DFT-HSE06 gives rhombohedral K₄BeP₂ (R3̄m) a computed band gap of 1.83 eV.

DFT-r2SCAN predicts that rhombohedral Fe₈Ir (R3̄) has a mean ε2 of the transitions between bands from 800 to 2500 nm of 37.8, a mean absorption of a small sphere in water from 700 to 1350 nm of 4.8 μm² per μm³ and a mean absorption of a small sphere in water from 400 to 700 nm of 14.4 μm² per μm³.

DFT-r2SCAN gives orthorhombic Sr₃Cu₄Ge₄ (Immm) a coherence length without defects in r2SCAN of 1917 nm, a London penetration depth without defects in r2SCAN of 60 nm, a product of λ and the phonons' mean square energy in r2SCAN of 86 meV² and a logarithmic mean energy of the phonons that couple in r2SCAN of 11.5 meV.

r2SCAN+rVV10 gives Li2Pt2Sn (P-1) a net moment of 0.00 μB per atom.

DFT-r2SCAN gives a (110) slab of cubic Ga₈SbAs₇ (F4̄3m) a surface energy of 0.67 J/m².

DFT-HSE06 gives InAl2N3 (Cmc21) a computed least direct gap of 3.55 eV, a density of 4.94 g/cm³ and an energy above competing phases of 34 meV/atom.

DFT-HSE06 predicts that hexagonal NaBaP (P6̄2m) has a net moment of 0.00 μB per atom.

DFT-r2SCAN gives CsCl-type CaCd a volume of 27.8 Å³ per atom.

DFT-HSE06 predicts that tetragonal SrLa₂Te₄ (I4̄2d) has a net moment of 0.00 μB per atom.

Eliashberg theory (on r2SCAN's linear response, with PBEsol's spin-orbit correction) predicts that cubic Nb₂MoOs (Fm3̄m) has a Sommerfeld coefficient γ in r2SCAN, with any correction for spin-orbit coupling of 4.14 mJ/(mol K²), a superconducting temperature by anisotropic Eliashberg theory in r2SCAN, with any correction for spin-orbit coupling of 0.0 K, an electron-phonon coupling λ in r2SCAN, with any correction for spin-orbit coupling of 0.22, a superconducting temperature by isotropic Eliashberg theory in r2SCAN, with any correction for spin-orbit coupling of 0.0 K, a product of λ and the phonons' mean square energy of 137 meV² and a logarithmic mean energy of the phonons that couple in r2SCAN, with any correction for spin-orbit coupling of 22.9 meV.

DFT-r2SCAN predicts that orthorhombic Ba₂SmCu₄O₈ (Cmmm) has an energy of formation of -1.89 eV per atom.

G₀W₀@r2SCAN gives LaZrIr (P4/nmm) a lifetime of electrons at 2 eV by G0W0 of 8.3 fs, an inelastic mean free path of electrons at 2 eV by G0W0 of 1.1 nm, an inelastic mean free path of electrons at 5 eV by G0W0 of 0.3 nm, a lifetime of holes at 2 eV by G0W0 of 6.0 fs and an inelastic mean free path of holes at 2 eV by G0W0 of 1.31 nm.

DFT-r2SCAN gives huntite-type PrGa₃(BO₃)₄ (remark: 4f moments left out) a net moment of 0.00 μB per atom.

r2SCAN+rVV10 gives a (011̄1) slab of hexagonal La₂O₃ (P3̄m1) an ionization potential of 5.05 eV.

DFT-r2SCAN gives monoclinic Ca₃Ge₂P₄ (P2₁/c) an electronic permittivity of 9.26.

DFT-r2SCAN predicts that trigonal GeAs₄Te₇ (P3̄m1) has an electronic permittivity of 56.31.

a fit to the RPA's screening (on r2SCAN's bands) gives tetragonal Tl₂AlF₅ (P4/mmm) an inverse range of the screening of 1.25 Å⁻¹.

DFT-r2SCAN predicts that the (101) surface of Ta3Be2 (P4/mbm) has a surface energy of 3.10 J/m².

r2SCAN+rVV10 predicts that monoclinic Rb₂ZrTe₃ (P2₁/c) has a shear modulus of 7 GPa and a Young's modulus of 18 GPa.

DFT-PBEsol predicts that a (001) slab of cuprostibite (Cu₂Sb) has a surface energy of 0.58 J/m².

full matrix elements in PBEsol, on HSE06's bands gives trigonal Cu₂GaAlO₄ (P3̄m1) a hole mobility from full matrix elements of 13 cm²/(V s).

Boltzmann equation in r2SCAN predicts that monoclinic CuTaO₃ (C2/m) has a share of the lattice thermal conductivity that is tunnelling between modes at 300 K by the Boltzmann equation in r2SCAN of 10.11 %, a ratio of the best direction's lattice thermal conductivity to the worst's at 300 K by the Boltzmann equation in r2SCAN of 2.73, a lattice thermal conductivity in its worst direction at 300 K by the Boltzmann equation in r2SCAN of 1.80 W/(m K), a mean width of the phonons, as a share of their frequency, in r2SCAN at 300 K of 3.2 % and a mean lattice thermal conductivity in r2SCAN at 300 K of 3.08 W/(m K).

DFT-PBEsol gives tetragonal Zr₂SbO₂ (I4/mmm) a resistivity at 300 K of a square wire 8 nm wide of 46.1 μΩ cm.

DFT-r2SCAN gives Cu2MoO5 (C2/m) a volume of 13.3 Å³ per atom.

DFT-r2SCAN gives Ca2MnZn2As2O2 (I4/mmm) (remark: the magnetic order is undecided) a net moment of 0.00 μB per atom.

DFT-r2SCAN predicts that monoclinic RbLiZn₃O₄ (Cm) has a density of 5.16 g/cm³, an energy above competing phases of 6 meV/atom and a cohesive energy of 3.68 eV/atom.

r2SCAN+U gives rhombohedral CuCrO₂ (R3̄m) a density of 5.60 g/cm³ and an energy above competing phases of -59 meV/atom.

DFT-HSE06 predicts that rhombohedral Ra₃Sc₄O₉ (R3̄m) has a computed band gap of 5.12 eV.

r2SCAN+DMFT at 600 K with a fixed double counting, paramagnetic, with an assumed rate for phonons predicts that tetragonal FeCo₄Ni₈ (I4/m) (double counting: fixed, bands: r2scan, kelvin: 600) has a resistivity at 600 K by DMFT of 51.4 μΩ cm and a paramagnet's Seebeck coefficient at 600 K by DMFT of 12 μV/K.

Boltzmann equation in the hybrid HSE06, with Zn's mass set to 24.3 predicts that monoclinic ZnTiNb₂O₈ (C2/c) (temperature: 300, grain: 20, mass of: Zn, mass: 24.3) has a mean lattice thermal conductivity in grains of 20 nm at 300 K by the Boltzmann equation in HSE06, with one element's mass changed of 2.40 W/(m K).

DFT-HSE06 gives trigonal ZrSeS (P3m1) a computed band gap of 1.17 eV. In experiments on ZrSeS (P-3m1), the band gap is 1.46 eV (single crystal, n-type, approximate).

r2SCAN with independent particles and HSE06's gap predicts that monoclinic CaCu₂SiTe₃S (Cm) has a spread of the onset of absorption between polarisations of 0.31 eV, an electronic permittivity by independent particles of 7.85, a limiting solar efficiency of a film 30 nm thick of 5.03 % and an absorption coefficient at 589 nm of 0.36 per μm.